{"formula": "mono-H-terminated Si(110), one H per top-layer Si", "case": "etch step (*Si)(*SiH)SiF2 + H2O(g) → (*Si)SiF2(OH) + *SiH2 (H2O breaking the Si-Si chain bond; once the site has reacted with 1 HF), 1.25 nm² cell", "xc": "RPBE//r2SCAN+rVV10", "remark": "not checked against measurements", "binding energy of the reactant on the surface before reaction (negative if bound) [eV]": 0.02, "energy of the product relative to the separated reactants [eV]": 0.49, "ΔE_rxn (separated reactants → product, most favourable site found) [eV]": 0.33}